Simulation summary

| crystal | symmetry | theory | remark | result | experiment |
|---|---|---|---|---|---|
| YAuO | P4/nmm | r2SCAN | - | average interband contribution to Im(ε) in the 800–2500 nm range 9.5 | - |
| Au5Zn6Ga | Cmmm | r2SCAN | - | unscreened intraband plasma energy 7.54 eV; smallest principal Drude plasma energy ħω_p 7.20 eV; energy of the lowest-lying plasmon 11.71 eV; plasmonic quality factor −ε$_1$/ε$_2$ at 633 nm 1.0; solar absorptivity of the opaque material 18 %; T$_{lum}$ (film thickness 10 nm) 19 % | - |
| Pd$_7$P$_3$ | R$\bar{3}$ | r2SCAN | - | C$_{11}$ 217 GPa; C$_{12}$ 157 GPa; C$_{13}$ 126 GPa; C$_{33}$ 216 GPa; C$_{44}$ 23.9 GPa; C$_{14}$ 8.5 GPa | - |
| Ni$_3$AgZn$_4$ | R$\bar{3}$m | r2SCAN | - | ΔE$_f$ -0.14 eV per atom | - |
| Hf$_2$Al$_6$Si | C2/m | r2SCAN | - | DOS(E$_F$) (with SOC) 0.41 per eV per atom; spin-orbit-corrected cohesive energy E$_{coh}$ 4.54 eV per atom | - |
| GdCo$_3$B$_2$ | P6/mmm | r2SCAN | - | average volume of gadolinium atoms by Bader partitioning 14.7 Å³; average volume of cobalt atoms by Bader partitioning 11.2 Å³; average volume of boron atoms by Bader partitioning 8.5 Å³ | - |
| NiRh$_2$Pt$_6$ | C2/m | r2SCAN | - | Fermi-level density of states 1.15 per eV per atom | - |
| Ag4Au8Si | Pmm2 | r2SCAN | - | average interband contribution to Im(ε) in the 800–2500 nm range 56 | - |
| Mg$_7$In$_2$Ga$_2$ | C2/m | r2SCAN | - | interband ε$_2$ at 0.5 eV 154; interband ε$_2$ at 0.75 eV 112; interband ε$_2$ at 1 eV 90; interband ε$_2$ at 1.25 eV 62; interband ε$_2$ at 1.5 eV 41; interband ε$_2$ at 2 eV 22 | - |
| La$_2$Pd$_2$Ga | Immm | r2SCAN | - | interband ε$_2$ at 3 eV 8.9; interband ε$_2$ at 5 eV 9.0 | - |
| YZn$_2$In$_2$ | I4/mmm | r2SCAN | - | interband ε$_2$ at 0.5 eV 29; interband ε$_2$ at 0.75 eV 25; interband ε$_2$ at 1 eV 37; interband ε$_2$ at 1.25 eV 32; interband ε$_2$ at 1.5 eV 29; interband ε$_2$ at 2 eV 29 | - |
| UOBr | R-3m | r2SCAN+rVV10 | - | plasma frequency ω$_p$ 0.36 eV; Fermi-surface rms average of v$_F$ 2.14 ×10⁵ m/s; minimum plasma frequency 0.01 eV; Drude plasma energy (maximum over directions) 0.43 eV; electrical resistivity times electron mean free path (ρ·λ) for transport along the best axis 671 ×10⁻¹⁶ Ω m² | - |
| MgAg$_4$Al$_2$ | I4/mmm | r2SCAN | - | ΔE$_f$ -0.02 eV per atom | - |
| Ti$_2$MoPd | Fm$\bar{3}$m | r2SCAN | - | calculated E$_g$ 0.00 eV | - |
| Mg$_2$Rh$_5$SnP$_2$ | P4/mbm | r2SCAN | - | interband ε$_2$ at 0.5 eV 52; interband ε$_2$ at 0.75 eV 43; interband ε$_2$ at 1 eV 33; interband ε$_2$ at 1.25 eV 19; interband ε$_2$ at 1.5 eV 18; interband ε$_2$ at 2 eV 14 | - |
| Zr2SbAs | P63/mmc | r2SCAN | metallic, and in good metals electrons carry most of the heat | Pugh ratio (K/G) 1.78; longitudinal acoustic velocity 5.31 km s⁻¹; transverse elastic wave velocity v$_t$ 3.01 km s⁻¹; average sound velocity 3.35 km s⁻¹; T$_D$ 353 K; amorphous limit of the lattice thermal conductivity 0.79 W/m-K | - |
| RhF3 | Pnma | r2SCAN | - | avg. Bader charge (Rh) 1.73 e; avg. Bader charge (F) -0.58 e | - |
| L12 HfAl$_3$ | - | r2SCAN | - | C$_{11}$ 196 GPa; C$_{12}$ 72.5 GPa; C$_{44}$ 78.8 GPa | - |
| AgSb$_5$O$_{13}$ | Cmcm | r2SCAN | - | C$_{44}$ 47.9 GPa; C$_{55}$ 26.0 GPa; C$_{66}$ 41.5 GPa | - |
| Fe$_{14}$AlSi | P4/mmm | r2SCAN | - | magnetic moment at the Al site -0.14 μ_B; magnetic moment at the Si site -0.12 μ_B | - |
| Na2MoF5 | C2/c | r2SCAN+U | - | average volume of sodium atoms by Bader partitioning 8.5 Å³; average volume of molybdenum atoms by Bader partitioning 13.0 Å³; average volume of fluorine atoms by Bader partitioning 16.5 Å³ | - |
| CsNi(CN)$_2$Br | I4/mmm | r2SCAN | - | C$_{11}$ 101 GPa; C$_{12}$ 64.4 GPa; C$_{13}$ 8.3 GPa; C$_{33}$ 29.0 GPa; C$_{44}$ 5.2 GPa; C$_{66}$ 41.2 GPa | - |
| LaPtBN | P4/nmm | r2SCAN | - | calculated energy gap including spin-orbit interaction 0.00 eV | band gap = 0 eV (a metal, no gap) |
| Fe3TeO8 | P2 | r2SCAN+U | - | bulk modulus K 192 GPa | - |
| Ba$_2$Pt$_4$AgGa$_3$ | P$\bar{4}$m2 | r2SCAN | - | interband ε$_2$ at 0.5 eV 69; interband ε$_2$ at 0.75 eV 33; interband ε$_2$ at 1 eV 36; interband ε$_2$ at 1.25 eV 25; interband ε$_2$ at 1.5 eV 16; interband ε$_2$ at 2 eV 14 | - |
| ordered TlBr$_{0.25}$Cl$_{0.75}$ | Pmmm | r2SCAN+rVV10 | - | principal EFG component V$_{zz}$ at the Br site -1.09 ×10²¹ V/m²; electric field gradient asymmetry η at the bromine nucleus 0.15; magnitude of e²qQ/h at the Br site 8.16 MHz; max. NQR freq. (Br) 4.09 MHz | - |
| ZrRhCu$_4$ | F$\bar{4}$3m | r2SCAN | - | Zr-4d N(E$_F$) per eV per Zr atom 1.52; Rh-4d N(E$_F$) per eV per Rh atom 0.54; Cu-3d N(E$_F$) per eV per Cu atom 0.24 | - |
| Co$_2$Te$_2$BrCl | Pmm2 | r2SCAN+rVV10 | - | DOS(E$_F$) (with SOC) 0.17 per eV per atom | - |
| Pt$_6$ZnBi | P4/mmm | r2SCAN | - | interband ε$_2$ at 0.5 eV 24; interband ε$_2$ at 0.75 eV 27; interband ε$_2$ at 1 eV 34; interband ε$_2$ at 1.25 eV 45; interband ε$_2$ at 1.5 eV 40; interband ε$_2$ at 2 eV 40 | - |
| Ag$_4$Au$_8$Ga | Pmm2 | r2SCAN | - | average interband contribution to Im(ε) in the 800–2500 nm range 55 | - |
| Hf$_2$Mn | P$\bar{3}$m1 | r2SCAN | - | nearest-neighbour bond length d(Hf–Mn) 2.84 Å | - |
| MgIn$_2$GeO$_6$ | R3 | r2SCAN | - | average volume of magnesium atoms by Bader partitioning 4.7 Å³; average volume of indium atoms by Bader partitioning 11.9 Å³; average volume of germanium atoms by Bader partitioning 6.2 Å³; average volume of oxygen atoms by Bader partitioning 12.6 Å³ | - |